Computed values

VNiSi (C2/m) / SevenNet-0 (machine-learned potential) (remark: doubtful: it relaxed to a cell whose proportions differ from the given one's by over 8%) / compression modulus 157 GPa